DFT results

## Zr [P63/mmc, No. 194], sheared along [-12-10] on (10-10), cell otherwise free to relax
r²SCAN results
E_strain at shear strain γ = 8.8%: 22.8 meV atom⁻¹
E_strain at shear strain γ = 9.6%: 26.6 meV atom⁻¹
E_strain at shear strain γ = 10.5%: 30.2 meV atom⁻¹
E_strain at shear strain γ = 14%: 41.3 meV atom⁻¹

## ZrO2 [Pca21, No. 29], polar orthorhombic structure with a > c > b, (001) plane sheared in the [010] direction, all other stresses relaxed to zero
r²SCAN results
E_strain at shear strain γ = 9.6%: 27.1 meV atom⁻¹

## NaCl [Fm-3m, No. 225], under uniaxial tension along [110], all other stress components relaxed
r²SCAN results
elastic strain energy per atom under a tensile strain of 1%: 0.3 meV atom⁻¹
elastic strain energy per atom under a tensile strain of 2.5%: 1.8 meV atom⁻¹
elastic strain energy per atom under a tensile strain of 5%: 6.5 meV atom⁻¹
elastic strain energy per atom under a tensile strain of 7.5%: 13.8 meV atom⁻¹
elastic strain energy per atom under a tensile strain of 10%: 23.5 meV atom⁻¹
elastic strain energy per atom under a tensile strain of 12.5%: 35.2 meV atom⁻¹

## Co [P63/mmc, No. 194], (0001) biaxial tension, equal in-plane strains, zero out-of-plane normal stress
GGA-PBEsol results
E_strain at 0.8% biaxial strain: 2.2 meV atom⁻¹
E_strain at 2% biaxial strain: 13.0 meV atom⁻¹
E_strain at 4% biaxial strain: 48.1 meV atom⁻¹
E_strain at 6% biaxial strain: 100.2 meV atom⁻¹
E_strain at 8% biaxial strain: 164.5 meV atom⁻¹
E_strain at 10% biaxial strain: 236.0 meV atom⁻¹